Crystal & Space group & Case & Functional & Volume [Å³/atom] \\
\hline
Ba2CaRu3O9 & R-3m & - & SevenNet-l3i5 (machine-learned potential) & 13.8 \\
GeSb2Se2Te2 & R-3m, no. 166 & - & SevenNet-l3i5 (machine-learned potential) & 28.1 \\
CaYZn2Ga2 & P-3m1 & -1% biaxial strain in the (0001) plane & DFT (r2SCAN) & 20.6 \\
tetragonal CHN & - & under 2 GPa & optB86b-vdW & 10.8 \\